Relaxed structures from a DFT study of the aqueous half-reaction [WCl5(H2O)] + e⁻ ⇌ [WCl5(H2O)]⁻

They can include metastable forms and fragments. Learned potentials proposed many of the starting structures.

A dissolved species (5 Cl, 2 H, 1 O and 1 W atoms, charge -1, triplet), relaxed in B3LYP-D4 in a continuum of water:
9
pbc="F F F"
W -0.406 -0.058 -0.479
Cl -0.684 -2.403 -0.108
Cl -1.994 0.391 1.256
Cl 0.041 2.288 -0.666
Cl -2.082 -0.006 -2.196
Cl 1.351 -0.507 -2.037
O 1.157 -0.12 1.1
H 1.777 0.631 1.115
H 0.84 -0.216 2.016

A dissolved species (5 Cl, 2 H, 1 O and 1 W atoms, charge -1, triplet), relaxed in B3LYP-D4 in a continuum of water:
9
pbc="F F F"
W 0.589 -0.155 0.162
Cl 0.374 -2.271 -0.928
Cl -0.073 -1.152 2.233
Cl 0.546 1.999 1.206
Cl 1.033 0.881 -1.95
Cl 2.925 -0.478 0.622
O -1.575 0.127 -0.263
H -1.838 0.123 -1.201
H -1.981 0.925 0.12

A dissolved species (5 Cl, 2 H, 1 O and 1 W atoms, charge -1, triplet), relaxed in B3LYP-D4 in a continuum of water:
9
pbc="F F F"
W 0.346 -0.163 -0.525
Cl -1.71 -0.991 -1.507
Cl -0.309 2.058 -1.132
Cl 2.231 0.69 0.727
Cl 1.634 -0.469 -2.477
Cl 0.754 -2.362 0.317
O -0.815 0.151 1.303
H -1.739 0.453 1.257
H -0.392 0.633 2.036

A dissolved species (5 Cl, 2 H, 1 O and 1 W atoms, charge -1, triplet), relaxed in B3LYP-D4 in a continuum of water:
9
pbc="F F F"
W 0.228 -0.024 -0.587
Cl -0.216 2.326 -0.469
Cl 1.256 0.157 -2.75
Cl -1.947 -0.379 -1.512
Cl 0.584 -2.386 -0.49
Cl 2.296 0.321 0.57
O -0.732 -0.209 1.41
H -0.124 -0.312 2.164
H -1.345 0.504 1.664

A dissolved species (5 Cl, 2 H, 1 O and 1 W atoms, charge -1, triplet), relaxed in B3LYP-D4 in a continuum of water:
9
pbc="F F F"
W 0.63 0.052 -0.019
Cl 0.366 0.706 2.27
Cl 2.974 0.562 -0.037
Cl 0.615 -0.666 -2.3
Cl 0.034 2.262 -0.721
Cl 1.013 -2.203 0.684
O -1.538 -0.429 0.001
H -2.087 -0.053 -0.709
H -2.008 -0.231 0.831

A dissolved species (5 Cl, 2 H, 1 O and 1 W atoms, charge -1, singlet), relaxed in B3LYP-D4 in a continuum of water:
9
pbc="F F F"
W 0.094 -0.461 -0.402
Cl -1.773 0.369 -1.738
Cl -1.396 -1.763 0.858
Cl 1.532 1.061 -1.463
Cl 0.526 -2.202 -1.985
Cl 1.938 -1.191 1.018
O -0.279 1.094 1.013
H -0.907 1.828 0.898
H 0.264 1.265 1.801

A dissolved species (5 Cl, 2 H, 1 O and 1 W atoms, charge -1, singlet), relaxed in B3LYP-D4 in a continuum of water:
9
pbc="F F F"
W -0.064 -0.294 -0.542
Cl -1.623 -1.64 0.585
Cl -1.84 1.279 -1.116
Cl 1.727 -1.799 0.157
Cl 1.525 1.195 -1.414
Cl -0.334 -1.458 -2.614
O 0.18 0.743 1.309
H -0.37 1.482 1.621
H 0.799 0.491 2.015

A dissolved species with 12 outer waters (5 Cl, 26 H, 13 O and 1 W atoms, charge -1, triplet), relaxed in B3LYP-D4 in a continuum of water:
45
pbc="F F F"
W -0.457 -1.698 -2.344
Cl 0.549 -3.613 -1.291
Cl -2.413 -1.969 -0.885
Cl -1.399 0.338 -3.23
Cl -1.495 -3.017 -4.016
Cl 1.541 -1.423 -3.754
O 0.454 -0.543 -0.93
H 1.008 0.292 -1.134
H 0.29 -0.572 0.086
O 2.205 1.727 -3.978
H 1.541 2.254 -4.45
H 1.919 0.8 -4.101
O -2.2 2.816 3.888
H -1.989 2.39 3.022
H -2.506 2.088 4.449
O 0.107 -0.479 1.584
H -0.34 -1.295 1.908
H 0.998 -0.417 2.023
O -3.08 -0.643 3.367
H -2.716 0.16 2.964
H -2.553 -1.369 2.973
O -0.665 2.873 -0.898
H -0.964 2.514 -0.026
H -1.107 2.305 -1.551
O -1.49 -2.629 2.12
H -1.763 -2.746 1.189
H -1.219 -3.506 2.433
O 1.729 1.657 -1.284
H 0.939 2.23 -1.104
H 1.932 1.775 -2.245
O 2.583 -0.151 2.576
H 2.99 -0.954 2.936
H 3.061 0.024 1.72
O 3.614 -1.992 -1.282
H 3.131 -1.76 -2.099
H 3.015 -2.616 -0.84
O 3.741 0.379 0.182
H 3.074 0.936 -0.276
H 3.724 -0.469 -0.32
O -1.579 1.702 1.442
H -2.374 1.366 0.961
H -0.974 0.927 1.527
O -3.717 0.844 -0.059
H -3.353 0.018 -0.438
H -3.792 1.446 -0.815

A dissolved species with 12 outer waters (5 Cl, 26 H, 13 O and 1 W atoms, charge -1, triplet), relaxed in B3LYP-D4 in a continuum of water:
45
pbc="F F F"
W 0.134 1.339 -2.594
Cl -0.101 -1.039 -3.115
Cl -1.985 1.229 -1.378
Cl 0.41 3.678 -1.89
Cl -1.045 1.986 -4.543
Cl 2.249 1.387 -3.671
O 1.033 0.809 -0.828
H 1.236 1.497 -0.11
H 0.921 -0.102 -0.354
O 0.713 -1.356 0.464
H -0.23 -1.605 0.279
H 0.719 -1.053 1.408
O 0.52 -0.313 2.975
H -0.077 0.408 2.68
H 1.335 0.133 3.249
O 1.363 2.484 1.133
H 0.478 2.29 1.516
H 1.286 3.379 0.764
O -1.901 -1.883 -0.103
H -2.029 -1.175 -0.759
H -2.315 -1.535 0.727
O -2.823 -0.756 2.219
H -2.336 0.097 2.176
H -3.761 -0.511 2.199
O -2.485 3.895 2.148
H -1.989 4.525 2.692
H -2.415 4.241 1.223
O -2.307 4.73 -0.468
H -1.521 4.341 -0.904
H -3.062 4.353 -0.947
O -1.217 1.539 1.79
H -1.349 1.42 0.829
H -1.693 2.387 2.003
O 2.808 -2.407 -2.965
H 1.99 -1.888 -3.108
H 3.497 -1.74 -2.821
O 1.987 -3.558 -0.566
H 1.625 -2.762 -0.109
H 2.342 -3.204 -1.415
O 3.926 -4.788 0.944
H 4.503 -4.087 1.281
H 3.246 -4.314 0.404
O -0.727 -4.367 -0.94
H -1.176 -3.547 -0.657
H 0.228 -4.157 -0.857
